First-principles data

With transition-state theory on PBEsol with r2SCAN+rVV10's prefactor, we obtain for one Co adatom at the triangular-microfaceted B step of the Cu(111) surface (remark: the same calculation in r2SCAN+rVV10 missed its lab check on barriers) a rate per path of descending the step by a hop (25 °C) of 5.0 s⁻¹, a rate per path of descending the step by a hop (100 °C) of 1100 s⁻¹, a rate per path of descending the step by a hop (250 °C) of 530000 s⁻¹ and a rate per path of descending the step by a hop (400 °C) of 1.6e+07 s⁻¹.